Simulation summary

(12-1) GaCo4Fe7 surface (space group #2); r2SCAN; electron work function: 4.82 eV